Calculated properties

Compound	Symmetry	Theory	Incompressibility [GPa]
rhombohedral Ag2CdGa12Te20	R3, no. 146	r2SCAN+rVV10	27
Sc2SbTe	Pmma	r2SCAN+rVV10	72
monoclinic Fe3Ni3B2	P21, no. 4	DFT-r2SCAN	210
triclinic Cr2SiO5	P-1, no. 2	DFT-r2SCAN	178
trigonal Be12BC5	P-3m1, no. 164	DFT-r2SCAN	195
Sc5HfIr12Al6	P-3m1	DFT-r2SCAN	216
tetragonal Al2SnSe	I-42d, no. 122	DFT-r2SCAN	52
tetragonal Mn5FeAs4	P-4m2, no. 115	DFT-r2SCAN	57
monoclinic Tl3BiF6	P21/c, no. 14	DFT-r2SCAN	31
monoclinic Y4NbN5	C2/m, no. 12	DFT-r2SCAN	191
tetragonal Hf4Ti2RhIr5Bi2Sb4	P-4m2, no. 115	DFT-r2SCAN	160
tetragonal Al2GeAs	P-4m2, no. 115	DFT-r2SCAN	65
orthorhombic CrF2	Pbcn, no. 60	r2SCAN+U	57
tetragonal Mg2Ni4SnSb	P4/mmm, no. 123	DFT-PBEsol	130
tetragonal K2LiAgTeSe	P4/nmm, no. 129	DFT-r2SCAN	26
hexagonal Sr2C12HF	P-6m2, no. 187	DFT-r2SCAN	143
hexagonal Re3Os4Pt	P-6m2, no. 187	DFT-r2SCAN	402
AgCu3Pd2O6	Pmna	DFT-r2SCAN	160
hexagonal Ba5La3Zn3TaO15	P63mc, no. 186	DFT-r2SCAN	100
orthorhombic Pr4TmPb3Ge	Cmc21, no. 36	DFT-r2SCAN	56
tetragonal ScRuSb	P42/mmc, no. 131	DFT-r2SCAN	126
Mo3C2	Pmn21	DFT-r2SCAN	311
Rh6Sn5Bi	P21/m	DFT-r2SCAN	128
trigonal In2C3Te3	P-3m1, no. 164	r2SCAN+rVV10	47